HSEsol predicts that BaIn2Ga in Amm2, orthorhombic (remark: doubtful) has a density of states within about 0.2 eV of the Fermi level of 0.346 states/eV per atom.
r2SCAN gives the LaTi2Rh2 (100) surface in I4/mmm, tetragonal (4.3 Å film) (remark: doubtful) a density of states within about 0.2 eV of the Fermi level of 1.333 states/eV per atom.
PBEsol gives the Rb2SbF5 (001) surface in Cmcm, orthorhombic (6.8 Å film) a surface energy of 0.20 J/m2.
r2SCAN+rVV10 predicts that the Ca2SnO4 (100) surface in Pbam, orthorhombic (14.3 Å film) has an electron affinity of 3.71 eV.
SevenNet-0 (machine-learned potential) predicts that Zr substituting for Ca in CaNi3Si2 in P6/mmm (1 in 6) has a substitution energy of -0.56 eV.
r2SCAN+SOC predicts that a neutral Si vacancy (V_Si) (site 2 of 7) in ordered Si3.5Ge1.5C2 in P1, triclinic (28-atom cell) has a density of states within about 0.4 eV of the Fermi level of 0.195 states/eV per atom.
optPBE-vdW gives a neutral Ag-on-Sn antisite defect (Ag_Sn) in Ag4SnSe5 in I4/m, tetragonal (40-atom cell, from the pure elements) (remark: doubtful: it includes the strain energy of another functional's geometry) a formation energy of 1.04 eV.
LDA predicts that the Ag8Sn (001) surface in I4/mmm, tetragonal (4.1 Å film) (remark: doubtful) has a density of states within about 0.2 eV of the Fermi level of 0.347 states/eV per atom.
PBEsol predicts that Sc3CoZn2 in P4/mmm, tetragonal has a density of states within about 0.4 eV of the Fermi level of 0.763 states/eV per atom, a spin polarisation near the Fermi level of -0.47 % and a largest spin moment on one atom of 0.242 μB.
r2SCAN gives the NaTaN2 (110) surface in I-42d, tetragonal (15.0 Å film) an electron affinity of 2.65 eV.
r2SCAN predicts that Sr4Au3Bi in I4/mmm has a density of states within about 0.4 eV of the Fermi level of 0.462 states/eV per atom.
LDA predicts that an atomically thin sheet of YGaI4 in C2/m, monoclinic (1 layer) (remark: doubtful) has a mean electron effective mass of 0.59 m_e.